Calculated properties

DFT (LDA) run on TaTiCo₂ [P4/mmm], superlattice, 1/1 stacking finished: net magnetization = 0.00 μ_B/atom
DFT-r2SCAN run on Ba₂Ag₄Zn₂SiGe [Pmn2₁], superlattice, 2/2 stacking finished: near-Fermi-level density of states (DOS, window half-width ≈ 0.4 eV) = 0.332 states/eV per atom
DFT-PBEsol run on Bi2VSbO8 [P2/c], 2 + 2 superlattice finished: directional harmonic mean hole mass ⟨1/mh*⟩⁻¹ = 1.704 mₑ
rVV10 run on Te₂Se, 2D sheet, double layer, interlayer rotation 180°, Te–Te eclipsed across the interface (remark: doubtful) finished: VBM depth below vacuum = 5.92 eV
WC run on ZrVPt4Ga2 [P-6m2], 1 + 1 superlattice finished: calculated Eg = 0.00 eV
PET-OMat-S (machine-learned potential) run on RuPtCuAl₃ [Cmmm], superlattice, 2/2 stacking finished: volume per atom = 13.9 A^3/atom
DFT-r2SCAN run on La₂Co₂Si₃Ge₃ [Pmn2₁], superlattice, 2/2 stacking finished: ΔHf = -0.61 eV atom⁻¹
PET-OMat-S (machine-learned potential) run on YSiGe [P2/c], superlattice, 2/2 stacking finished: volume per atom = 20.6 A^3/atom
evGW@r2SCAN run on Cs2TeSeS4 [P1] finished: calculated Eg = 2.48 eV
r2SCAN+rVV10 run on NbSeTe, sheet, two layers, turned 180°, Se over a hollow finished: calculated Eg = 0.00 eV
SevenNet-0 (machine-learned potential) run on LiLuPdSi [F-43m] finished: polycrystalline Poisson's ratio ν (Hill average) = 0.449, longitudinal wave speed cL in a polycrystal = 3.522 km s⁻¹, vt (polycrystal) = 1.072 km s⁻¹, elastic Debye temperature θD = 144.0 K
DFT-PBEsol run on L12 TiPd₃ [Pm-3m] (remark: doubtful: the average over energy may be far from the value at the Fermi level itself, and can even change the other way) finished: near-Fermi-level density of states (DOS, window half-width ≈ 0.4 eV) = 0.870 states/eV per atom